Computed values

| compound | space group | case | theory | remark | result |
|---|---|---|---|---|---|
| bare (0001) face of low quartz (SiO<sub>2</sub>) terminated by siloxane groups | - | reaction BCl3 → BCl2* + Cl* (dissociative adsorption), simulation box cross-sectional area: 1.44 nm2 | r²SCAN+rVV10 | charges from the smooth valence density | total Bader charge of the atoms that came from the gas (at the transition state) 0.09 e |
| dimerized (100) surface of Si<sub>0.5</sub>Ge<sub>0.5</sub> with (2×1) periodicity and one chlorine atom adsorbed on each dimer atom | - | - | PBEsol ΔSCF on r²SCAN+rVV10 geometries | one random arrangement of the alloy; a 3p hole stands in for the 3d one | BE(Ge 3d5/2) relative to E<sub>vac</sub> for interior atoms ~6 Å beneath the surface (single-line experimental calibration) 34.96 eV |
| LuPd<sub>2</sub>Ge | Pnma | r²SCAN geometry, cell setting with c < b < a | HSE | - | (ρ₀λ)_a, constant mean free path 47.3 ×10⁻¹⁶ Ω m²; ρλ along the b axis at constant λ 22.8 ×10⁻¹⁶ Ω m²; resistivity–mean free path product for transport along c, constant-λ approximation 46.1 ×10⁻¹⁶ Ω m²; resistivity times electron mean free path (same λ for all states, from the directional mean of the conductivity) 34.6 ×10⁻¹⁶ Ω m² |
| Na-for-Ta substitution in amorphous TaC | - | mean across local environments, one per site | r²SCAN | not checked against measurements; a learned potential made the glass; some hops end in hardly any well; some hops differ from the host atom's; only 2 sites gave a value; sites were chosen for an easy hop of the host's atom | difference in vacancy-mediated diffusion activation energy from Ta self-diffusion, taken as barrier difference less vacancy binding energy -1.07 eV |
| organosilicate glass (SiCOH) with CH3/Si = 1 (Si<sub>22</sub>C<sub>22</sub>O<sub>33</sub>H<sub>66</sub> model) | - | reaction Si-O + HBr → Si-Br + H-O of one molecule with one Si-O bond, site selected as typical, Si–O distance 1.63 Å, first shell of 3 O and 1 C for the attacked Si and 2 Si for the leaving O, Si–O–Si = 130° | rev-vdW-DF2 on r²SCAN+rVV10 geometries | the same calculation in r2SCAN+rVV10 missed its lab check on reaction energies; the glass is a bond-switching model | reaction energy ΔE referenced to the isolated molecule and the bare glass, negative if favorable 0.46 eV |
| zinc-blende aluminum phosphide | - | Al-site Cu, defect charge -2, concentration 1e20 cm⁻³, carrier-phonon scattering not included | r²SCAN + T-matrix and Boltzmann transport | this method missed its lab check on dopants that give free carriers; the defect's scattering is probably a little low | lattice thermal conductivity (T = 300 K, boundary mean free path Λ<sub>b</sub> = 20 nm) 10.3 W m⁻¹ K⁻¹; lattice thermal conductivity (T = 300 K, boundary mean free path Λ<sub>b</sub> = 100 nm) 20.1 W m⁻¹ K⁻¹; lattice thermal conductivity (T = 300 K, boundary mean free path Λ<sub>b</sub> = 1000 nm) 33.7 W m⁻¹ K⁻¹ |
| TiN | Fm-3m | randomly placed Ti vacancies, 5.8 per 100 lattice sites, or 12% of the Ti sites | r²SCAN on PBEsol geometries | - | DOS at E<sub>F</sub> 0.29 states/(eV atom) |
| free-standing (-111) slab of monoclinic (P21/c) ZrO<sub>2</sub> with 8 cation layers | - | adsorbate-free | r²SCAN+rVV10 | not checked against measurements | specific surface energy (mean of both faces) 1.36 J/m²; excess energy over the monoclinic bulk crystal (space group P21/c) 235.8 meV per cation; unsigned vacuum potential jump ΔV<sub>vac</sub> between opposite faces 0.00 eV |
| Mo<sub>2</sub>CoB<sub>2</sub> | Immm | (010)-oriented single crystal, current in the (010) plane at 90° to [100], completely diffuse boundary scattering at the surfaces | r²SCAN + a Boltzmann size-effect model | not checked against measurements; its bulk resistivity comes from a calculation that missed its lab check | 295 K resistivity of a 5 nm-thick film 43.6 μΩ cm; 295 K resistivity of a 10 nm-thick film 35.0 μΩ cm; 295 K resistivity of a 20 nm-thick film 30.7 μΩ cm |
| gaseous GeF3Br⁺ | - | doublet, cation of: bromotrifluorogermane | ωB97X-D3(BJ) | - | Hirshfeld charge q(Ge) 0.82 e; net charge on each F atom from Hirshfeld population analysis -0.13 e; Hirshfeld charge q(Br) 0.56 e; Hirshfeld spin population ρ<sub>spin</sub>(Ge) 0.02; spin population (Hirshfeld) of each fluorine atom 0.00; Hirshfeld spin population ρ<sub>spin</sub>(Br) 0.97 |
| diamond cubic silicon | Fd-3m | Tc interstitial, charge -1, spin 1, about Td symmetry, nucleus: Si with 4 Si at 2.35 to 2.36 Å, 4.49 Å from the atom with the most spin, mean of 12 alike | DD-PBE0 on HSE06 geometries | sensitive to the k-mesh | Voronoi spin population of the atom 0.011 electrons |
| amorphous In-Ga-Zn oxide (In:Ga:Zn = 2:1:1) | - | O atom (neighbours In at 2.07 Å (which has 6 O), In at 2.11 Å (5 O), In at 2.12 Å (5 O)), defect-free, quenched sample 4, 1 eV broadening, energy scale calibrated to ZnO's measured peak | r²SCAN with half a core hole | not checked against measurements; a learned potential made the glass | O K-edge XAS peak cross-section (1st of 4 peaks) 1.11 Mb; O K-edge absorption cross section at the 2nd of 4 peaks 0.77 Mb; absolute height of the 3rd of 4 oxygen K-edge absorption peaks 0.73 Mb; O K-edge NEXAFS peak height (absolute cross section, 4th of 4 peaks) 0.63 Mb |
| aqueous conversion of [Ca(H2PO4)(H2O)7]⁺ (dodecahedral, singlet, ligand bound by 1 phosphoryl O, protonated at phosphoryl O ×2) to [Ca(H2PO4)(H2O)6]⁺ (capped trigonal prismatic, singlet, ligand bound by 1 phosphoryl O, protonated at phosphoryl O ×2) | - | balanced by liquid water; ligand, in any protonation state: phosphate | ωB97M-V/SMD//B3LYP-D4 with no outer waters | not checked against measurements | Gibbs energy change under standard-state conditions at 25 °C -6.2 kJ/mol |
| VIr<sub>3</sub> | Pm-3m | geometry optimized at the r²SCAN level | r²SCAN + Boltzmann transport with a constant mean free path | this method missed its lab check; the bands' parts of the mean Hall coefficient nearly cancel, so unequal scattering could change even its sign | weak-field ordinary Hall coefficient at 295 K 0.309 ×10⁻¹⁰ m³/C |
| gas-phase dissociative ionization e⁻ + SbMe2(NHMe) → SbMe(NHMe) + CH3⁺ + 2 e⁻ | - | - | PBE0-D3(BJ)//ωB97X-D3(BJ) | not checked against measurements | E<sub>th</sub> (thermochemical, 0 K) 12.38 eV |
| CaPd2P2 | I4/mmm | averaged over orientations, single crystal with fully diffuse surfaces | r²SCAN + SOC + a Boltzmann size-effect model | not checked against measurements; its bulk resistivity comes from a calculation that missed its lab check | square-wire resistivity at 295 K and 5 nm linewidth 54.9 μΩ cm; square-wire resistivity at 295 K and 10 nm linewidth 39.9 μΩ cm; square-wire resistivity at 295 K and 20 nm linewidth 32.2 μΩ cm; square-wire resistivity at 295 K and 50 nm linewidth 27.7 μΩ cm |